Calculated properties

Fe<sub>3</sub>Ni (Pm-3n, #223) was studied in r2SCAN, where its magnetic moment equals 2.29 Bohr magnetons per atom.